Simulation summary

## FeB-type zirconium monogermanide
RPA@r2SCAN results
ΔEf: -0.86 eV/atom